Simulation summary

Co3Sn2Pd2Ni in P-4m2 by DFT-r2SCAN -> density of electronic states g(E) within roughly 0.2 eV on either side of the Fermi level 0.526 states/eV per atom, near-EF spin polarization -26.97 %, maximum local spin moment 1.811 Bohr magnetons
orthorhombic Cr3CP in Cmcm by MS-PBEl -> density of electronic states g(E) within roughly 0.2 eV on either side of the Fermi level 0.724 states/eV per atom, near-EF spin polarization 5.19 %, maximum local spin moment 0.914 Bohr magnetons
Nb5Cu3 in P4/mmm, on the lattice of Zr5Cu3 by DFT-PBEsol -> density of electronic states g(E) within roughly 0.2 eV on either side of the Fermi level 1.369 states/eV per atom
tetragonal BaAg2GeSi in I4mm by DFT (LDA) -> density of electronic states g(E) within roughly 0.2 eV on either side of the Fermi level 0.358 states/eV per atom
trigonal NbV5 in P-3m1, uniaxially strained by +2% along [0001] by DFT-HSE06 -> density of electronic states g(E) within roughly 0.2 eV on either side of the Fermi level 1.130 states/eV per atom
orthorhombic GeSiC in Ima2, at p = 3 GPa by DFT-r2SCAN -> density of electronic states g(E) within roughly 0.2 eV on either side of the Fermi level 0.357 states/eV per atom
orthorhombic Ag3Sn by HSE12s -> density of electronic states g(E) within roughly 0.2 eV on either side of the Fermi level 0.210 states/eV per atom
cubic nickel in Fm-3m, +1% (110) biaxial strain by DFT-PBEsol -> density of electronic states g(E) within roughly 0.2 eV on either side of the Fermi level 1.705 states/eV per atom, Fermi velocity averaged over the Fermi surface 2.766 10⁵ m/s, near-EF spin polarization -80.17 %, maximum local spin moment 0.615 Bohr magnetons, MAE per atom (> 0 for easy axis) 0.019 meV per atom, MAE density (easy axis if positive) 0.287 MJ/m³; vs measured: unstrained Ni (fcc, Fm-3m): ordered moment 0.6 μB (for Ni, 0 K, neutron diffraction), magnetic anisotropy constant -0.0045 MJ/m³ (300 K)
WNi4 in I4/m, +3% biaxial strain in the (110) plane by AM05 -> density of electronic states g(E) within roughly 0.2 eV on either side of the Fermi level 0.981 states/eV per atom
tetragonal Hf5RhRu4 in P4/mmm by DFT-PBEsol -> density of electronic states g(E) within roughly 0.2 eV on either side of the Fermi level 0.378 states/eV per atom
trigonal CdSbAs in P3m1 by DFT-PBEsol -> density of electronic states g(E) within roughly 0.2 eV on either side of the Fermi level 0.372 states/eV per atom, arithmetic mean of the Voigt and Reuss shear moduli 23.62 GPa, Hill Young's modulus EH 61.93 GPa, stiffness matrix element C11 90.11 GPa, stiffness matrix element C12 29.27 GPa, stiffness matrix element C13 43.75 GPa
tetragonal Hf2Sn in I4/mmm, +1.5% (001) biaxial strain by DFT-PBEsol (remark: doubtful: the average over energy may be far from the value at the Fermi level itself, and can even change the other way) -> density of electronic states g(E) within roughly 0.2 eV on either side of the Fermi level 0.519 states/eV per atom
cubic MgTi3N in Pm-3m by DFT (LDA) -> density of electronic states g(E) within roughly 0.2 eV on either side of the Fermi level 0.649 states/eV per atom, arithmetic mean of the Voigt and Reuss shear moduli 93.77 GPa, Hill Young's modulus EH 235.2 GPa, stiffness matrix element C11 289.1 GPa, stiffness matrix element C12 94.27 GPa, stiffness matrix element C44 91.40 GPa
cubic MgTi3C in Pm-3m, lattice fixed to that of MgZr3C by WC -> density of electronic states g(E) within roughly 0.2 eV on either side of the Fermi level 0.796 states/eV per atom
tetragonal Pt2Cu3Al5 in P4/mmm, uniaxially strained by +2.4% along [110] by r2SCAN-L -> density of electronic states g(E) within roughly 0.2 eV on either side of the Fermi level 0.275 states/eV per atom
rhombohedral CdHg3S3Se in R3m by DFT-r2SCAN -> density of electronic states g(E) within roughly 0.2 eV on either side of the Fermi level 0.412 states/eV per atom